DFT results

Task: estimate the r2SCAN+rVV10 result for TlLaSe2 (R-3m).
Answer: electron effective mass 1.25 m_e

Q: What does r2SCAN meta-GGA give for VRuB3 (Cmcm)?
A: The width of the hyperbolic range of photon energy is 0.00 eV, the chroma C* is 3, the lightness L* is 78, the redness a* is 2, the yellowness b* is 2 and the least plasma energy over polarisations is 2.93 eV.

Q: What does r2SCAN, averaged at 300 K give for Li9Ag3Sb4 (P-43m)?
A: The mean hole mass is 0.29 mₑ.

Task: estimate the HSE06 hybrid DFT result for α-lithium amide (I-4).
Answer: calculated band gap 4.87 eV

Q: What does PET-MAD, harmonic (on a structure that the potential relaxed and DFT didn't) give for PaSiTe (Cmmm)?
A: The lowest optical phonon at Γ (negative if imaginary) by a learned potential is -51 cm⁻¹, the highest phonon at Γ without the LO shift by a learned potential is 307 cm⁻¹, the lowest phonon among the waves that double the cell (negative if imaginary) by a learned potential is -51 cm⁻¹, the most imaginary phonon (negative, or 0 if there is none) by a learned potential is -51 cm⁻¹ and the top of the phonon spectrum by a learned potential is 309 cm⁻¹.

Task: estimate the r2SCAN+rVV10 result for Sr2PtGaGe2 (Fmmm).
Answer: volume 24.3 Å³/atom

Task: estimate the r2SCAN+rVV10, from the Fermi surface result for La2H5 (I41/amd).
Answer: mean plasma frequency 2.33 eV

Task: estimate the r2SCAN+rVV10 result for Na2LiICl4 (C2/m).
Answer: volume 23.4 Å³/atom